formula & space group & case & theory & result \\
\hline
SrPd3Si & C2/m & Ag substituting for Pd (12-fold site), 1 in 18 & r²SCAN+SOC & density of states within about 0.4 eV of the Fermi level 0.396 states/eV per atom \\
Pt₆ZnSb (platinum zinc antimonide) & Fm3̄m, no. 225 & neutral vacancy on the platinum sublattice (V_Pt), 32-atom host supercell & r²SCAN & density of states within about 0.4 eV of the Fermi level 0.508 states/eV per atom \\
Nb₃As₂P & Imm2, no. 44 & neutral arsenic antisite on the phosphorus site (As_P), 36-atom host supercell & BEEF-vdW & density of states within about 0.4 eV of the Fermi level 0.283 states/eV per atom \\
Ti₂VCN₂ & I4mm, no. 107 & carbon-site boron (B_C), 1-in-5 replacement & MGGAC & density of states within about 0.4 eV of the Fermi level 0.460 states/eV per atom \\
Ti-W-Zn compound Ti₃WZn₂ & P4/mmm, no. 123 & zinc-site gallium (Ga_Zn), 1-in-8 replacement & HSEsol & density of states within about 0.4 eV of the Fermi level 0.560 states/eV per atom \\
YCo₂Ge₂ (yttrium cobalt germanide) & Cmme, no. 67 & cobalt-site zinc (Zn_Co) (5-fold site), 1-in-12 replacement & SG4 & density of states within about 0.4 eV of the Fermi level 0.688 states/eV per atom \\
Sr-Au compound Sr₇Au₃ & P6₃mc, no. 186 & - & r²SCAN+SOC & density of states within about 0.4 eV of the Fermi level 0.791 states/eV per atom \\
Zr2O & Pnnm & - & r²SCAN & density of states within about 0.4 eV of the Fermi level 0.449 states/eV per atom; shear modulus (Hill average) 102.8 GPa; Young's modulus (Hill average) 255.4 GPa; Poisson's ratio (Hill average) 0.242; longitudinal speed of sound in a polycrystal 6.610 km/s; transverse speed of sound in a polycrystal 3.856 km/s \\
Ca-Pt-Zn-Sn compound Ca₂Pt₄ZnSn₃ & P4̄m2, no. 115 & - & BEEF-vdW & density of states within about 0.4 eV of the Fermi level 0.513 states/eV per atom \\
La-Au-Ag-Ga compound La₂Au₄AgGa₃ & C222, no. 21 & gold-site lithium (Li_Au) (site 2 of 3), 1-in-12 replacement & HSE06 & density of states within about 0.4 eV of the Fermi level 0.479 states/eV per atom \\
Mg-Y-Zn-Cd compound MgY₂Zn₂Cd₂ & C2/m, no. 12 & - & r²SCAN & density of states within about 0.4 eV of the Fermi level 0.550 states/eV per atom; shear modulus (Hill average) 28.08 GPa; Young's modulus (Hill average) 73.48 GPa; energy of mixing from MgY2Zn4 and MgY2Cd4 in the C2/m structure -0.817 meV/atom; Poisson's ratio (Hill average) 0.308; longitudinal speed of sound in a polycrystal 4.110 km/s \\
Ca₂Zn₃Ga₄Si (calcium zinc gallium silicide) & C222, no. 21 & - & AM05 & density of states within about 0.4 eV of the Fermi level 0.257 states/eV per atom \\
Nb₆CN₂ & P312, no. 149 & nitrogen-site oxygen (O_N) (site 2 of 2), 1-in-6 replacement & r²SCAN & density of states within about 0.4 eV of the Fermi level 0.342 states/eV per atom \\
CuO (copper oxide) & P4₂/mmc, no. 131 & copper-site arsenic (As_Cu), 1-in-16 replacement & r²SCAN & density of states within about 0.4 eV of the Fermi level 0.595 states/eV per atom \\
RhNiCu2Al4 & Amm2 & - & PBEsol & density of states within about 0.4 eV of the Fermi level 0.317 states/eV per atom \\
HfZrCN & P4mm & Sn substituting for Zr (next to 2 C and 4 N), 1 in 12 & HSE06 & density of states within about 0.4 eV of the Fermi level 0.191 states/eV per atom \\